Calculated properties

1. amorphous HfO2 with 6.7 OH groups/nm², N atom (bonded to 2 H and N; accepting an H bond from O, donating an H bond to O) of intact adsorbed N2H4, areal coverage of 0.84 per square nanometer: r2SCAN+rVV10 (remark: one small patch, and a learned potential made the glass) d(N–H) 1.02 angstrom, r(N-N) 1.44 angstrom, accepted H-bond length (H···acceptor, O donor) 1.96 angstrom, d(H···O) of the donated H-bond 2.15 angstrom, z − z(top heavy atom of the adsorbate-free surface) -1.1 angstrom